Compound & System & Method & Remark & Result \\
\hline
Si(100)-(2×1), with one H on each dimer atom & band of the C-H stretch of CH2 bonded to C and N (the 4th highest in wavenumber of 4 such; one mode per cell) at the reacting site after the step Si-H* + Hf(NEt2)4 → Si-Hf(NEt2)3* + HNEt2, 1.2 nm² cell & GGA-PBEsol & not checked against measurements; the product may have lower forms & infrared intensity (per cell, field normal to the surface) 2.8 km/mol \\
amorphous In-Ga oxide (In:Ga = 3:1) & O atom (bonded to 3 In; 2.74 Å from the defect) at an O vacancy holding one H (charge +1; as H on metal; the missing O was bonded to 3 In; nearest metals In at 2.2 Å, In at 2.5 Å, In at 2.6 Å, In at 2.8 Å and Ga at 3.0 Å) & LAK on r2SCAN geometries & such values missed their lab check; a learned potential made the glass & quadrupole coupling C_Q of ¹⁷O 5.16 MHz \\
m-hafnium oxide & Hf-site Ir, charge -2, spin 1/2, about C1 symmetry, nucleus: Ir with 4 O at 1.93 to 2.08 Å and 1 Hf at 2.85 Å, part of the defect and with the most spin & r2SCAN on HSE06 geometries & transition-metal guests' couplings missed their lab check; this charge is never the stable one; the orbital term is left out, and may be large; the isotropic part lacks core polarization; in a test radical the isotropic part was over 25% off the all-electron value & axial ¹⁹³Ir hyperfine coupling b (A∥ = a + 2b) -18.9 MHz \\
monoclinic gallium oxide & O-site C paired with an O vacancy, on O bonded to 4 Ga at 2.01 Å on average and O bonded to 3 Ga at 1.87 Å on average, magnetization 1 μB per cell at charge +3 and 0 μB per cell at charge +2 & DD-r2SCAN & one charge is never the lowest (negative U); the pair isn't bound at some charges; the host also self-traps holes; from an extrapolated curve; such barriers missed their lab check, and real ones can be far lower & classical capture barrier from the configuration-coordinate curves (hole capture at charge +2) 0.10 eV \\